r2SCAN, Reuss's bound at 300 K run on hexagonal GeO2 finished: Reuss bulk modulus at 300 K by r2SCAN = 39.0 GPa; vs observed: bulk modulus 39.1 GPa (quartz structure, isothermal, neutron diffraction compression)
r2SCAN, Reuss's bound at 300 K run on triclinic Li4WO5 (#2) finished: Reuss bulk modulus at 300 K by r2SCAN = 75.6 GPa
r2SCAN, Reuss's bound at 300 K run on hexagonal Al2W3N6 (#193) finished: Reuss bulk modulus at 300 K by r2SCAN = 290.1 GPa
r2SCAN, Reuss's bound at 300 K run on ScWMo2 (P4/nmm) finished: Reuss bulk modulus at 300 K by r2SCAN = 138.3 GPa
r2SCAN, Reuss's bound at 300 K run on α-ZrSi (Pnma) finished: Reuss bulk modulus at 300 K by r2SCAN = 143.9 GPa
r2SCAN, Reuss's bound at 300 K run on cubic CaSc2O4 (#227) finished: Reuss bulk modulus at 300 K by r2SCAN = 140.3 GPa